{"formula": "Mg₇Si₈O₂₂(O₂)", "sg": "C2/m, monoclinic", "case": "conduction electrons", "xc": "HSE06 with spin–orbit coupling", "Seebeck coefficient at 900 K (doping 1e+18 per cm³) [μV/K]": -701, "Seebeck coefficient at 900 K (doping 1e+19 per cm³) [μV/K]": -503, "Seebeck coefficient at 900 K (doping 1e+20 per cm³) [μV/K]": -303, "Seebeck coefficient at 900 K (doping 1e+21 per cm³) [μV/K]": -88}
{"formula": "Sr₄Al₆CrO₁₆", "sg": "I-4m2, tetragonal", "case": "mobile holes (h⁺)", "xc": "r2SCAN with spin–orbit coupling", "Seebeck coefficient at 900 K (doping 1e+18 per cm³) [μV/K]": 709, "Seebeck coefficient at 900 K (doping 1e+19 per cm³) [μV/K]": 511, "Seebeck coefficient at 900 K (doping 1e+20 per cm³) [μV/K]": 314, "Seebeck coefficient at 900 K (doping 1e+21 per cm³) [μV/K]": 125}
{"formula": "SrPt4As6", "sg": "C2/c", "case": "electrons", "xc": "HSE06 with spin–orbit coupling", "Seebeck coefficient at 900 K (doping 1e+18 per cm³) [μV/K]": -115, "Seebeck coefficient at 900 K (doping 1e+19 per cm³) [μV/K]": -285, "Seebeck coefficient at 900 K (doping 1e+20 per cm³) [μV/K]": -177, "Seebeck coefficient at 900 K (doping 1e+21 per cm³) [μV/K]": -54}
{"formula": "antiperovskite Ho₃AlC", "case": "conduction electrons", "xc": "DFT-HSE06", "Seebeck coefficient at 900 K (doping 1e+18 per cm³) [μV/K]": -25, "Seebeck coefficient at 900 K (doping 1e+19 per cm³) [μV/K]": -26, "Seebeck coefficient at 900 K (doping 1e+20 per cm³) [μV/K]": -39, "Seebeck coefficient at 900 K (doping 1e+21 per cm³) [μV/K]": -69}
{"formula": "Ti₃SiO", "sg": "Cmcm, orthorhombic", "xc": "DFT-r2SCAN", "rms displacement along one axis at 0 K (Ti) [Å]": 0.039, "rms displacement along one axis at 0 K (Si) [Å]": 0.045, "rms displacement along one axis at 0 K (O) [Å]": 0.051}
{"formula": "Ga₅P₃Se₃", "sg": "Pmm2, orthorhombic", "xc": "DFT-r2SCAN", "elastic constant (C44) [GPa]": 41.9, "elastic constant (C55) [GPa]": 50.8, "elastic constant (C66) [GPa]": 18.9}
{"formula": "Mn₂FeF₆", "sg": "P4₂/mnm, tetragonal", "xc": "r2SCAN+U", "volume [Å³ per atom]": 12.9}
{"formula": "chalcopyrite CuBSe₂", "xc": "DFT-r2SCAN", "remark": "signs depend on the cell's orientation", "piezoelectric strain coefficient (d14) [pC/N]": -0.5, "piezoelectric strain coefficient (d36) [pC/N]": -3.3}
{"formula": "TmCuW₂O₈", "sg": "P2/c, monoclinic", "case": "absolute temperature 300 K", "xc": "DFT-r2SCAN", "lattice thermal conductivity within one 100 nm grain (a) [W/(m K)]": 2.2, "lattice thermal conductivity within one 100 nm grain (b) [W/(m K)]": 1.0, "lattice thermal conductivity within one 100 nm grain (c) [W/(m K)]": 1.6}
{"formula": "BaLa₂MgO₅", "sg": "Immm, orthorhombic", "case": "conduction electrons", "xc": "r2SCAN with spin–orbit coupling", "Seebeck coefficient at 300 K (doping 1e+18 per cm³) [μV/K]": -493, "Seebeck coefficient at 300 K (doping 1e+19 per cm³) [μV/K]": -298, "Seebeck coefficient at 300 K (doping 1e+20 per cm³) [μV/K]": -128, "Seebeck coefficient at 300 K (doping 1e+21 per cm³) [μV/K]": -40}
{"formula": "Zn₂GeSiN₄", "sg": "P2₁, monoclinic", "xc": "DFT-r2SCAN", "highest polar longitudinal frequency [cm-1]": 951}
{"formula": "Li₂CuAs", "sg": "P6₃/mmc, hexagonal", "case": "mobile holes (h⁺)", "xc": "r2SCAN with spin–orbit coupling", "remark": "The undoped crystal's own electrons and holes change the coefficient by 10 μV/K or more up to 10²¹ per cm³ at 300 K, up to 10²¹ at 600 K and up to 10²¹ at 900 K, and the second set's often at heavier doping and lower temperature too. Those values hang on the overlap, and on giving electrons and holes the same relaxation time. r2SCAN can close a real gap. HSE06 gives these bands no gap", "Seebeck coefficient at 900 K (doping 1e+18 per cm³) [μV/K]": 39, "Seebeck coefficient at 900 K (doping 1e+19 per cm³) [μV/K]": 40, "Seebeck coefficient at 900 K (doping 1e+20 per cm³) [μV/K]": 41, "Seebeck coefficient at 900 K (doping 1e+21 per cm³) [μV/K]": 37}